Simulation summary

Nb2W3Mo2 (R-3m), neutral W vacancy (next to 1 Mo, 3 Nb and 4 W), 28-atom cell by GGA-PBEsol → density of electronic states g(E) within roughly 0.4 eV on either side of the Fermi level 0.606 states/eV per atom
W9Sn2Pt16 (#12), middle pair by r²SCAN → density of electronic states g(E) within roughly 0.4 eV on either side of the Fermi level 0.598 states/eV per atom, defect pairing energy (negative when pairing is favourable) 0.079 eV
Y2IrRh (#225), Pt substitutional on Ir (PtIr), on 1 of 8 sublattice sites by r²SCAN → density of electronic states g(E) within roughly 0.4 eV on either side of the Fermi level 0.384 states/eV per atom
Zr3O (#167), Bi substitutional on Zr (BiZr), on 1 of 24 sublattice sites by r2SCAN+SOC → density of electronic states g(E) within roughly 0.4 eV on either side of the Fermi level 0.597 states/eV per atom
MgYCu (Pbcm), Au substituting for Mg, 1 in 8 by GGA-PBEsol → density of electronic states g(E) within roughly 0.4 eV on either side of the Fermi level 0.692 states/eV per atom
Ti5Pt4Pd (#123), neutral Pd-on-Pt antisite defect (PdPt) (site 1 of 2), calculated in a cell of 40 atoms by GGA-PBEsol → density of electronic states g(E) within roughly 0.4 eV on either side of the Fermi level 1.006 states/eV per atom
B2 PdAl (Pm-3m), Pt substituting for Al, 12.5% Pt by GGA-PBEsol → density of electronic states g(E) within roughly 0.4 eV on either side of the Fermi level 0.365 states/eV per atom
ordered Ge0.125Si0.875 (#166), As substitutional on Si (AsSi) (next to 6 Si), on 1 of 28 sublattice sites by MS2 → density of electronic states g(E) within roughly 0.4 eV on either side of the Fermi level 0.435 states/eV per atom